Simulation summary

crystal  case  method  remark  result
a-Si3N4 surface bearing 4.3 NH2 groups and 4.3 NH groups per nm²  reaction [C6H4N3]* + MoO2Cl2 → Cl* + [C6H4N3]MoO2Cl at a full inhibitor layer of benzotriazole (bound by benzotriazole + NH2* → C6H4N3* + NH3; 3.4 per nm²), 1.16 nm² supercell  optB88-vdW//r²SCAN+rVV10  not checked against measurements; its edge-sharing tetrahedra may be unusually reactive; one patch of a glass that a learned potential made; the slab has a lower form  energy of the adsorbed products relative to the separated reactants 0.19 eV; reaction energy from the separated reactants to the separated products 0.96 eV
W(110) (clean surface)  reaction Hf(NMe2)4 → Hf(NMe2)3* + NMe2* (Hf(NMe2)4 = tetrakis(dimethylamido)hafnium) at a full inhibitor layer of trimethylamine (bound by NMe3 → C3H8N* + ½ H2; 3.4 per nm²), 1.48 nm² supercell  optB88-vdW//r²SCAN+rVV10  not checked against measurements; the inhibitors move aside, over an unknown barrier  energy of the adsorbed products relative to the separated reactants 1.89 eV
otherwise H-covered GaN(0001)  reaction CH3* + H* → CH4(g) (recombinative desorption) at two neighbouring top atoms (In-CH3 and Ga-H), H on three top atoms in four, 1.05 nm² cell  rev-vdW-DF2//r²SCAN+rVV10  not checked against measurements  reaction energy to the separated products 0.93 eV; ΔE(ads. products), pre-desorption reaction energy 0.72 eV; desorption energy of the gas-phase product 0.21 eV
surface reaction NH3_ads → NH2_ads + H_ads on Rh(111) with 6.0 × 10¹⁴ cm⁻² of preadsorbed NH  surface cell area 1.01 nm²  optB88-vdW//rev-vdW-DF2  not checked against measurements  Δ_rE for separately adsorbed species 0.33 eV
H-terminated Si(111) with one H per top-layer Si atom  etch step Cl(g) → Cl (on the site's own Si), with the surface's Si-Si (the named bond) parted (the first reaction of Cl• near the Si-Si back bond of (*Si)2SiCl2; once the site has reacted with 1 HCl), 1.15 nm² surface cell  HSE06-D3(BJ)//r²SCAN+rVV10  not checked against measurements; the path was followed in a higher electronic state; without the halogen atom's spin-orbit coupling  ΔE from the separated reactants to the product -1.69 eV
the reaction AlH2F* → AlH2* + F* on Al-terminated Al3Ta(110)  -  rev-vdW-DF2  this method puts whole depositions too far uphill  Δ_rE for separately adsorbed species 0.64 eV
H-transfer step from adsorbed CH3CH(CH3)CH2CH(CH3)CH3 to the Ru(0001) surface, CH3CH(CH3)CH2CH(CH3)CH3* → CH3CH(CH3)CH2C(CH3)CH3* + H*  -  optB88-vdW//rev-vdW-DF2  not checked against measurements  Δ_rE for separately adsorbed species 0.23 eV
Ir(cyclo[C(CHCH3)CHCHCHCH])(cod)* → Ir(cod)* + cyclo[C(CHCH3)CHCHCHCH]* on Ir(211)  cod: 1,5-cyclooctadiene  r²SCAN+rVV10//rev-vdW-DF2  this method puts whole depositions too far uphill  Δ_rE for separately adsorbed species -1.38 eV
Mo(110) (clean surface)  reaction [C5H4N]* + Mo(CO)6 → [C5H4N]Mo(CO)5* + CO at a full inhibitor layer of pyridine (bound by pyridine → C5H4N* + ½ H2; 4.6 per nm²), 1.54 nm² supercell  r²SCAN+rVV10  not checked against measurements  energy of the adsorbed products relative to the separated reactants 0.92 eV; reaction energy from the separated reactants to the separated products 1.67 eV
reaction Ti(Cp)* → Ti(cyclo[CCHCHCHCH])* + H* on Si-terminated C54-TiSi2(111)  -  RPBE//rev-vdW-DF2  this method puts whole depositions too far uphill  Δ_rE for separately adsorbed species 0.75 eV
a-SiO2 with a surface OH coverage of 4.1 per nm²  reaction O-H* + IiPr → O* and (IiPr·H)* (IiPr = 1,3-diisopropylimidazol-2-ylidene), 1.45 nm² supercell  r²SCAN+rVV10  not checked against measurements; one patch of a glass that a learned potential made; the reference surface relaxed to a lower form; the slab has a lower form  energy of the adsorbed products relative to the separated reactants -2.43 eV
methyl-terminated OSG (SiCOH) with Me/Si ≈ 0.33 (Si30C10O55H30 cell)  reaction Si-O + HF → Si-F + H-O of one molecule with one Si-O bond, for one representative 1.61 Å Si–O bond, attacked Si coordinated by 4 O, leaving O by 2 Si, Si–O–Si angle 132°  PBE0-D3(BJ) on r²SCAN+rVV10 geometries  the same calculation in r2SCAN+rVV10 missed its lab check on reaction energies; the glass is a bond-switching model  reaction energy relative to the gas-phase molecule and the pristine glass (negative = exothermic) 0.33 eV